DFT results

Crystal & Symmetry & Case & Theory & Highest power factor over relaxation time (300 K) [×10¹⁰ W/(m K² s)] & Highest power factor over relaxation time (600 K) [×10¹⁰ W/(m K² s)] & Highest power factor over relaxation time (900 K) [×10¹⁰ W/(m K² s)] \\
\hline
orthorhombic Sb$_2$O$_3$ & No. 56 & negative charge carriers (e⁻) & HSE06 + spin-orbit coupling & 5.6 & 16 & 29 \\
Bi$_2$MgBa$_2$ & No. 36 & holes & HSE06 + spin-orbit coupling & 4.6 & 13 & 19 \\